Computed values

With DFT (PBEsol), we obtain for Mn2SSe (P3m1) (+1.6% biaxial strain in the (10-10) plane, other dimensions held) (remark: not the ground state; doubtful) a density of states within about 0.2 eV of the Fermi level of 0.326 states/eV per atom and a spin polarisation near the Fermi level of -36.77 %.
Calculations on ScMoMnCo (P4mm) with DFT (PBE) yield a density of states within about 0.2 eV of the Fermi level of 0.866 states/eV per atom, a mean Fermi velocity of 2.140 10⁵ m/s, a spin polarisation near the Fermi level of 68.77 % and a largest spin moment on one atom of 1.064 μB.
Calculations on ordered BaSi1.5Ge0.5 (Imm2) (+3% uniaxial deformation along [010]) with DFT (PBEsol) yield a density of states within about 0.2 eV of the Fermi level of 0.324 states/eV per atom, an energy relative to the unstrained cell of 3.868 meV/atom and a uniaxial stress, positive in tension of 1.696 GPa.
Calculations on CsCl-type lithium auride with DFT (PBE) yield a density of states within about 0.2 eV of the Fermi level of 0.239 states/eV per atom and a mean Fermi velocity of 11.11 10⁵ m/s.